orthorhombic KSr2F6 (Immm); DFT-r2SCAN; Sr NQCC (absolute value) 17.6 MHz; max. NQR freq. (Sr) 2.92 MHz
tetragonal La2Rh3CuGa4 (P-4m2); DFT-r2SCAN; Cu NQCC (absolute value) 19.3 MHz; max. NQR freq. (Cu) 9.64 MHz
RbInH2 (Pnma); DFT-r2SCAN; In NQCC (absolute value) 137 MHz; max. NQR freq. (In) 22.8 MHz
orthorhombic K2PdBr2Cl2 (Cmmm); r2SCAN+rVV10; Br NQCC (absolute value) 280 MHz; max. NQR freq. (Br) 140 MHz; EFG Vzz (Cl) 16.9 ×10²¹ V/m²; chlorine electric field gradient (EFG) asymmetry parameter 0.15; Cl NQCC (absolute value) 33.5 MHz; max. NQR freq. (Cl) 16.8 MHz
tetragonal EuNiAl4Si2 (P4/mmm); DFT-r2SCAN; Ni NQCC (absolute value) 2.92 MHz; max. NQR freq. (Ni) 1.46 MHz; EFG Vzz (Al) 2.45 ×10²¹ V/m²; aluminum electric field gradient (EFG) asymmetry parameter 0.67; Al NQCC (absolute value) 8.68 MHz; max. NQR freq. (Al) 2.42 MHz
orthorhombic GdNiIn2 (Cmcm); DFT-r2SCAN; Ni NQCC (absolute value) 11.8 MHz; max. NQR freq. (Ni) 6.19 MHz; EFG Vzz (In) 8.87 ×10²¹ V/m²; indium electric field gradient (EFG) asymmetry parameter 0.11; In NQCC (absolute value) 166 MHz; max. NQR freq. (In) 27.6 MHz
tetragonal Ba2MgAg3Sb4 (P-4m2); r2SCAN+rVV10; Mg NQCC (absolute value) 1.12 MHz; max. NQR freq. (Mg) 0.337 MHz
monoclinic K2RuCl4F2 (C2/m); DFT-r2SCAN; Ru NQCC (absolute value) 174 MHz; max. NQR freq. (Ru) 52.1 MHz; EFG Vzz (Cl) 18.0 ×10²¹ V/m²; chlorine electric field gradient (EFG) asymmetry parameter 0.20; Cl NQCC (absolute value) 35.5 MHz; max. NQR freq. (Cl) 17.9 MHz
tetragonal Ti2TaRh3 (P4/mmm); DFT-r2SCAN; Ta NQCC (absolute value) 258 MHz; max. NQR freq. (Ta) 55.4 MHz
CuBe2GaSe4 (I-42m); DFT-r2SCAN; Be NQCC (absolute value) 0.123 MHz; max. NQR freq. (Be) 0.061 MHz; EFG Vzz (Ga) -2.34 ×10²¹ V/m²; gallium electric field gradient (EFG) asymmetry parameter 0.00; Ga NQCC (absolute value) 9.67 MHz; max. NQR freq. (Ga) 4.83 MHz
hexagonal hafnium trichloride (HfCl3) (P63/mcm); r2SCAN+rVV10; Cl NQCC (absolute value) 9.69 MHz; max. NQR freq. (Cl) 4.99 MHz
trigonal Ba2OBrF (P3m1); r2SCAN+rVV10; Br NQCC (absolute value) 24.5 MHz; max. NQR freq. (Br) 12.3 MHz; EFG Vzz (F) -0.65 ×10²¹ V/m²; fluorine electric field gradient (EFG) asymmetry parameter 0.00
trigonal CoGeIrO6 (P-31c); r2SCAN+U; Ge NQCC (absolute value) 9.65 MHz; max. NQR freq. (Ge) 1.57 MHz; EFG Vzz (O) -6.76 ×10²¹ V/m²; oxygen electric field gradient (EFG) asymmetry parameter 0.57; O NQCC (absolute value) 4.18 MHz; max. NQR freq. (O) 1.19 MHz
C8H3NOS2 (P21/c); r2SCAN+rVV10; N NQCC (absolute value) 4.01 MHz; max. NQR freq. (N) 3.18 MHz
CsSrNbO4 (P21/m); DFT-r2SCAN; Sr NQCC (absolute value) 18.1 MHz; max. NQR freq. (Sr) 2.81 MHz; EFG Vzz (Nb) -10.2 ×10²¹ V/m²; niobium electric field gradient (EFG) asymmetry parameter 0.10; Nb NQCC (absolute value) 78.9 MHz; max. NQR freq. (Nb) 13.1 MHz
SrCaPd4Sn2 (P-6m2); DFT-r2SCAN; Ca NQCC (absolute value) 2.51 MHz; max. NQR freq. (Ca) 0.537 MHz; EFG Vzz (Sn) 19.2 ×10²¹ V/m²; tin electric field gradient (EFG) asymmetry parameter 0.00